{"compound": "monoclinic intermetallic TiWAl6", "space_group": "C2/m", "system": "Sn-on-Al substitution (next to 8 Al, 1 Ti and 3 W), 1 out of 18", "method": "SCAN", "density of states within about 0.4 eV of the Fermi energy [states/eV per atom]": 0.310}